Calculated properties

We ran TM on NbTe2Se (Pm, monoclinic) (remark: doubtful: it includes the strain energy of another functional's geometry) and found that its energy of mixing from NbTe3 and NbSe3 in the P21/m structure is 25.16 meV/atom.